The neutral Zn_Si defect in ilmenite-type ZnSiO3 (R-3) (40-atom cell, from the pure elements) was studied in GGA-PBE, where its formation energy equals 7.2 eV.

Within GGA-PBE, the neutral Zr_Ti defect (site 1 of 2) in ordered Zr0.4Ti0.6N (R-3m) (40-atom cell, from the pure elements) is found to have a formation energy of 0.1 eV.

Within r²SCAN, a neutral Ge vacancy in chalcopyrite ZnGeP2 (I-42d) (32-atom cell, from the pure elements) is found to have a formation energy of 4.5 eV.

Within GGA-PBE, a neutral Li vacancy in LiInSnO4 (Pmc21) (28-atom cell, from the pure elements) is found to have a formation energy of 4.7 eV.

Within GGA-PBE, the neutral Ga_Sb defect (next to 1 Ga and 3 In) in CuPt-ordered In0.5Ga0.5Sb (R3m) (28-atom cell, from the pure elements) is found to have a formation energy of 1.1 eV.

The neutral Pd_Hf defect (site 2 of 2) in D024 HfPd3 (32-atom cell, Hf-rich) was studied in r²SCAN, where its formation energy equals 4.5 eV.

A neutral Li-on-Ru antisite in LiRuSn4 (I4/mcm) (24-atom cell, from the pure elements) was studied in LAK (remark: doubtful: it includes the strain energy of another functional's geometry), where its formation energy equals 1.3 eV.

Within r²SCAN, the neutral Sb_i defect in LiSbTe2 (P-3m1) (36-atom cell, from the pure elements) (remark: doubtful: it includes the strain energy of another functional's geometry) is found to have a formation energy of 3.1 eV.

Within SevenNet-0 (machine-learned potential), the neutral N_i defect in beta-Si3N4 (28-atom cell, N-rich) is found to have a formation energy of 4.7 eV.

A neutral Ta vacancy in TaTiB4 (P6/mmm) (24-atom cell, from the pure elements) was studied in GGA-PBE (remark: doubtful: it includes the strain energy of another functional's geometry), where its formation energy equals 2.5 eV.

Within GGA-PBE, the neutral H_i defect in hcp Ru (36-atom cell, from the pure elements) is found to have a formation energy of 0.3 eV.

The neutral Ga_Al defect in In3Al2GaN6 (P31m) (36-atom cell, from the pure elements) was studied in PET-OMat-S (machine-learned potential), where its formation energy equals 1.7 eV.

Within PET-OMat-S+D3(BJ) (machine-learned potential), a neutral Li interstitial in Al2Ga2PSb3 (Amm2) (32-atom cell, from the pure elements) is found to have a formation energy of -0.6 eV.

Within rev-vdW-DF2, the neutral Mo_Ta defect (next to 2 Mo and 6 Ta) in TaMo (R-3m) (32-atom cell, Ta-rich) (remark: doubtful: it includes the strain energy of another functional's geometry) is found to have a formation energy of -0.1 eV.

The neutral Vac_Si defect in beta-Y2Si2O7 (C2/m) (33-atom cell, from the pure elements) was studied in GGA-PBE, where its formation energy equals 15.4 eV.

A neutral Zr vacancy in C14 ZrAl2 (P63/mmc) (36-atom cell, Al-rich) was studied in optB88-vdW (remark: doubtful: it includes the strain energy of another functional's geometry), where its formation energy equals 1.1 eV.

The neutral W_Si defect (next to 4 Ge, 4 Mo, 1 Si and 1 W) in ordered W0.5Mo0.5Ge0.5Si1.5 (P4mm) (24-atom cell, from the pure elements) was studied in MACE-MPA-0 (machine-learned potential), where its formation energy equals 2.9 eV.

Within optB88-vdW, the neutral Vac_Zn defect (site 1 of 2) in ordered Mg0.5Zn0.5Te (R3m) (32-atom cell, from the pure elements) (remark: doubtful: it includes the strain energy of another functional's geometry) is found to have a formation energy of 2.4 eV.

The neutral Vac_I defect in BiSeI (Pnma) (24-atom cell, from the pure elements) was studied in PBE+D3(BJ), where its formation energy equals 2.4 eV.

The neutral Vac_Ge defect in a sheet of GeSb2S4 (28-atom cell, from the pure elements) was studied in DFT-LDA (remark: doubtful: it includes the strain energy of another functional's geometry), where its formation energy equals 1.3 eV.

The neutral H_i defect in ordered Sn0.5Ge0.5O2 (P-3m1) (24-atom cell, from the pure elements) was studied in DFT-LDA (remark: doubtful: it includes the strain energy of another functional's geometry), where its formation energy equals -0.8 eV.

Within PET-OMat-S (machine-learned potential), the neutral Vac_H defect (1-fold site) in BaTiTe2H2 (Pmm2) (under +0.75% of biaxial strain in the (100) plane (on the ordered crystal's own axes), 24-atom cell, from the pure elements) is found to have a formation energy of 0.1 eV.

A neutral P vacancy (site 2 of 4) in In3Al2P4As (Cm) (30-atom cell, from the pure elements) was studied in r²SCAN, where its formation energy equals 3.2 eV.

The neutral La_i defect in tetragonal LaOF (P4/nmm) (24-atom cell, from the pure elements) was studied in SevenNet-0+D3(BJ) (machine-learned potential), where its formation energy equals 5.0 eV.

Within DFT-LDA, the neutral P_Ga defect in hexagonal GaP (under -1.5% of biaxial strain in the (0001) plane, 36-atom cell, P-rich) (remark: doubtful: it includes the strain energy of another functional's geometry) is found to have a formation energy of 1.7 eV.

Within SevenNet-0 (machine-learned potential), the neutral O_i defect in Ta2NbC3 (I4/mmm) (30-atom cell, from the pure elements) is found to have a formation energy of 0.4 eV.

The neutral Vac_Se defect (next to 3 Ge) in GeSb2Se4 (R3m) (28-atom cell, from the pure elements) was studied in rev-vdW-DF2, where its formation energy equals 2.0 eV.

The neutral Sc_Ta defect in ScTaC2 (P6_3/mmc) (32-atom cell, from the pure elements) was studied in RPBE (remark: doubtful: it includes the strain energy of another functional's geometry), where its formation energy equals 1.4 eV.

Within r2SCAN+D3(BJ), the neutral Vac_Se defect (next to 3 Ge) in ordered Sn0.5Ge0.5Se2 (P-3m1) (24-atom cell, from the pure elements) is found to have a formation energy of 1.0 eV.

Within RPBE, the neutral Vac_Co defect in CoF2 (P4_2/mnm) (24-atom cell, Co-rich) (remark: doubtful: it includes the strain energy of another functional's geometry) is found to have a formation energy of 1.3 eV.

The neutral Nb_Mo defect (site 2 of 3) in NbMo3S8 (Pmm2) (24-atom cell, from the pure elements) was studied in r²SCAN (remark: doubtful: it includes the strain energy of another functional's geometry), where its formation energy equals -0.4 eV.

Within GGA-PBEsol, the neutral Vac_N defect (next to 3 Hf and 2 Mo) in HfMoN2 (P-6m2) (32-atom cell, from the pure elements) is found to have a formation energy of 2.1 eV.